DFT results

At the HSE06-D3(BJ) on r2SCAN+rVV10 geometries level, one Br atom on suspended monolayer hexagonal BN with a tetravacancy of one B and its three bonded neighbours (remark: barely checked against measurements) shows an E(host) + E(free atom) − E(host + atom) at the lowest-energy site of 1.66 eV, a deepest-site binding energy relative to ½ Br$_2$ (negative if favourable) of -0.51 eV and an energy relative to an adatom on the pristine sheet, at its deepest site of -1.24 eV. According to r²SCAN, Bi migration by the vacancy mechanism in Ni2Al3 (P-3m1) (on Al's site, paired with a vacancy of Al) (remark: not checked against measurements; an upper bound; activation energies built on it missed their lab check) has an activation energy for migration within the (001) plane of 1.85 eV, an upper-bound activation energy for migration in three dimensions of 2.44 eV and a maximum saddle-point energy of the dopant-moving jumps, with the lowest dopant–vacancy pair as zero of 0.96 eV. According to one-shot HSE06 on r2SCAN+rVV10 orbitals and geometries, a free-standing (110) film of 6 cation layers cut from rutile (P42/mnm) TiO2 (2×1 cell, bare, doped with 1 Sr for Ti and 1 O vacancy per 38 Å² cell, dopants in the second cation layer) (remark: not checked against measurements) has a solution energy (taking up rock-salt SrO and giving off rutile TiO2) of 0.581 eV per Sr. According to r²SCAN, an O atom (bonded to 3 Zn; 3.13 Å from the defect) at an O vacancy with one H 3.8 Å away (charge -1; as H on metal; the missing O was bonded to 1 In, 1 Ga and 2 Zn; the metals nearest to the vacant site are Zn at 1.6 Å, In at 1.6 Å, Zn at 2.1 Å, Zn at 2.4 Å and Ga at 2.9 Å) in a-InGaZnO (In:Ga:Zn = 1:1:4) (remark: not checked against measurements; a learned potential made the glass; it may ionize in a larger cell; metals trap two of the electrons, and in HSE06 such forms are almost never as stable as charge +1; without the cell's charged background, about 0.2 eV higher per unit of positive charge; with the core hole its sign may differ) has an initial-state contribution to the O 1s binding energy shift from the average over O atoms in the defect-free film of -0.60 eV and an O 1s binding energy shift in the initial-state approximation, relative to the same atom without the defect of -0.13 eV. At the r2SCAN+rVV10//rev-vdW-DF2 level, the reaction SiI2* → SiI* + I* on Si-terminated HfSi(210) (axes b < c < a) (remark: the same calculation in rev-vdW-DF2 missed its lab check) shows a forward barrier E$_a$,fwd, referenced to the adsorbed reactant of 0.20 eV and a TS energy vs. gas-phase reactant of -3.23 eV. According to ωB97M-V/C-PCM//B3LYP-D4, the oxidative attack of Br2 on the Al–As bond of the AlCl2(H2O)–AsH2 cluster model of AlAs in water (3 further explicit waters, etchant at 1 mol/L, multistep oxidation) (remark: this method missed its lab check; rough, as its top isn't a saddle; the metal has fewer neighbors than in many solids, so may react far more easily than its film; the metal may hold too few waters; ωB97M-V's barriers on metals are below measured ones) has a Gibbs free energy of activation ΔG‡ at 25 °C for the greatest climb from the reactants or any previously reached minimum of 12.0 kJ/mol and a per-bond log10 TST rate (rate in s⁻¹) for 1 M etchant at T = 25 °C of 10.7. According to PBE0-D3(BJ)/SMD//B3LYP-D4, the Si-N cleavage reaction in the SiN_x wet etch by aqueous H$_3$PO$_4$ (model cluster Si(NH$_2$)$_2$(OH)-NHSiH$_3$) (with 1 more explicit water and 1 M etchant, adduct-forming associative path) (remark: this method missed its lab check) has a G$_{rel}$ of the product complex (25 °C, reference: infinitely separated reactants) of -64.6 kJ/mol. According to HSE06 on r2SCAN geometries, an H atom (of a hydroxyl; nearest O at 1.005 and 1.56 Å; its O has Ga at 1.91 Å (which has 4 O), Zn at 1.98 Å (4 O), Zn at 2.24 Å (5 O)) at an O vacancy holding two H (charge +2; as one H on metal and a hydroxyl; the missing O was bonded to 3 Ga; nearest metals Ga at 1.8 Å, Ga at 1.8 Å, Ga at 2.5 Å, Ga at 3.3 Å and Ga at 3.4 Å) in amorphous gallium-zinc oxide (5:1 Ga:Zn) (remark: such values missed their lab check, which had only other elements; a learned potential made the glass) has a quadrupolar coupling C_Q(²H) of 0.176 MHz and an asymmetry parameter η of the electric field gradient tensor of 0.03.